Computed values

When the encounter complex for gas-phase conversion of WH3(O)F and BH3 into WH4(O) and BH2F by ligand exchange (multiplicity = 1) is calculated with ωB97X-V, the W–F distance (bond broken in the reaction) is 1.88 Å, the Mayer bond order (MBO) of the W–F bond cleaved during the reaction is 0.94, the B–H distance (bond broken in the reaction) is 1.24 Å, the Mayer bond order (MBO) of the B–H bond cleaved during the reaction is 0.76, the W-H internuclear distance for the bond formed in going from reactants to products is 2.15 Å and the Mayer bond order of the new W–H bond made by the reaction is 0.18. We ran r²SCAN on the complex of substitutional W_Mo with off-centre F_Mo in Mo (molybdenum) (Im-3m, cubic) (supercell size: 108 sites) and found that its W–F distance in the lowest-energy configuration found is 4.17 Å. We ran ωB97X-V on the activated complex in the gas-phase protolytic reaction between WH(O)F3 and H2 that yields WH2(O)F2 and HF (on the S = 0 spin surface) and found that its length of the W-F bond being cleaved is 2.15 Å, its W-F Mayer bond order (breaking bond) is 0.45, its breaking H–H bond length is 0.97 Å, its Mayer BO (H-H, breaking) is 0.43, its incipient W–H bond distance is 1.90 Å and its W–H Mayer bond order (forming bond) is 0.49. We ran ωB97X-D3(BJ) on the gas-phase protolysis WBr3F2 + HF → WBr2F3 + HBr and found that its W-F distance (new bond, first product) is 1.89 Å, its MBO of the newly formed W–F bond in product 1 is 0.95, its Hirshfeld partial charge on the W atom of the first product is 0.71 e, its H-Br bond length in the second product (bond formed by the reaction) is 1.42 Å and its MBO of the newly formed H–Br bond in product 2 is 0.99.